Task: estimate the RPBE//r2SCAN+rVV10 result for the reaction O(surface) + 2 HCl(g) → 2 Cl(surface) + H2O(g) on initially clean a-InGaZnO4 after O → 2 Cl exchange at 3.4 O sites per nm² (1.16 nm² supercell) (remark: not checked against measurements; a rebuilt layer, which a real surface needn't reach; one patch of a glass that a learned potential made).
Answer: mean reaction energy (from zero up to this coverage) -1.68 eV and mean reaction energy (from 1.7 per nm² up to this coverage) -1.23 eV

Task: estimate the rev-vdW-DF2 result for CH2NH* → CH2N* + H* on W(110) (remark: not checked against measurements).
Answer: reaction energy (each species adsorbed separately) -0.61 eV

Q: What does r2SCAN + transition-state theory give for interstitial H in non-crystalline In-Ga oxide of metal ratio In:Ga = 1:5 (remark: a learned potential made the glass; the activation energy is too high, to judge by measurements)?
A: The standard deviation over samples of the activation energy of the defect's diffusivity (charge +1, 100 to 400 °C) is 0.18 eV.

Q: What does r2SCAN+rVV10//rev-vdW-DF2 give for SiHI3(ads) → SiI3(ads) + H(ads) on Si-terminated NiSi2(111) (remark: the same calculation in rev-vdW-DF2 missed its lab check)?
A: The activation barrier from the adsorbed reactant is 0.59 eV and the energy of the transition state relative to the gas-phase reactant is -0.10 eV.

Q: What does r2SCAN+rVV10 give for P42/nmc-phase Hf0.5Zr0.5O2 whose cation sites are 12.5% Y and whose O sites are 3.12% vacant, the vacancies compensating the dopant (zero stress, one Hf14Zr14Y4O62 special quasirandom structure (SQS))?
A: The mean Born effective charge of Y is 3.97 e, the mean Born effective charge of Hf is 5.23 e, the mean Born effective charge of Zr is 5.35 e and the mean Born effective charge of O is -2.64 e.

Task: estimate the detailed balance with unit sticking on RPBE//rev-vdW-DF2 result for HI adsorbed on the Mo(111) surface (remark: the same calculation in rev-vdW-DF2 missed its lab check on binding energies).
Answer: log10 of the desorption rate constant in s⁻¹ (200 °C) 13.3, log10 of the desorption rate constant in s⁻¹ (300 °C) 13.5 and log10 of the desorption rate constant in s⁻¹ (400 °C) 13.7

Q: What does r2SCAN ΔSCF on HSE06 geometries give for a Si atom (bonded to 2 O at 1.63 to 1.77 Å with an angle of 102°; 3.3 Å from the defect's centre; 2.5 Å into the amorphous SiO2 from the interface) at interstitial Hf (charge +2; 1.0 Å into the amorphous SiO2 from the interface) in a stack of m-HfO2(001)/a-SiO2 heterostructure (remark: atoms' shifts narrowly missed their lab check; one small model of the interface; includes a wider rearrangement of the stack; atoms move off their sites; a final state kept from drawing electrons into an empty level; the frozen core made Si's shifts 12% too large in test molecules)?
A: The core-level Si 2p binding-energy shift (relative to the mean line inside the amorphous SiO2 without the defect) is -0.69 eV.

Task: estimate the r2SCAN+rVV10 result for the reaction O-[C3H9Si]* + MoO2Cl2 → O-MoO2Cl* + [C3H9Si]Cl at a full inhibitor layer of (dimethylamino)trimethylsilane (bound by SiMe3(NMe2) + H* → SiC3H9* + C2H7N; 3.0 per nm²), less one molecule per cell, on hydroxylated ZrO2(-111) in the monoclinic phase, with 4.5 bridging OH/nm² (surface cell area 1.33 nm²).
Answer: Bader charge of the reacting O atom at the transition state -1.17 e, Bader charge of the reacting Si atom at the transition state 2.88 e, Bader charge of the reacting Mo atom at the transition state 2.66 e and Bader charge of the reacting Cl atom at the transition state -0.74 e

Q: What does HSE06-D3(BJ)//r2SCAN+rVV10 give for the etch reaction SrF2(s) + 2 Hacac(g) → Sr(acac)2(g) + 2 HF(g) of bulk SrF2 in Fm-3m (remark: only r2SCAN+rVV10 has a lab check's verdict)?
A: The overall reaction energy per atom removed is 3.50 eV.

Task: estimate the r2SCAN + harmonic transition-state theory result for an O vacancy near the interface of amorphous HfO2 on amorphous InGa3Zn2O8 (2.0 Å into the amorphous HfO2 from interface 2, total charge +2, reaction: H in the O vacancy + H on a nearby anion → the vacancy + H2) (remark: one path at one site in one model; the reactants have a lower arrangement; only H's modes are counted; no tunnelling; not checked against measurements).
Answer: kinetic isotope effect on the forward rate, hydrogen over deuterium (at 125 °C) 3.2 and kinetic isotope effect on the forward rate, hydrogen over deuterium (at 400 °C) 2.1

Q: What does DFT (r2SCAN) give for an O atom (bonded to 1 In, 1 Ga and 2 Zn; 3.77 Å from the defect) at interstitial H (charge +1; as a hydroxyl; nearest metals Zn at 2.3 Å, Zn at 2.4 Å, In at 2.7 Å, In at 2.8 Å and Ga at 2.9 Å) in amorphous phase of In-Ga-Zn-O with 4:2:3 cation stoichiometry (remark: such values missed their lab check; a learned potential made the glass; the structure isn't a minimum in HSE06; includes a lasting rearrangement of the glass)?
A: The quadrupole coupling C_Q of ¹⁷O is 5.36 MHz and the field-gradient asymmetry η is 0.27.

Task: estimate the ωB97X-D3(BJ) result for the reactant adduct of the vapor-phase abstraction step Al(CH3)3 + OH → Al(CH2)(CH3)2 + H2O (calculated as a doublet).
Answer: entropy at 298 K and 1 bar relative to the separated reactants -114.5 J/(mol K), Al-O distance (additional bond between the two reactants) 1.72 Å, Al-O Mayer bond order (additional bond between the two reactants) 1.16, total Hirshfeld charge on the first reactant's atoms 0.27 e and net spin population on the first reactant's atoms 0.97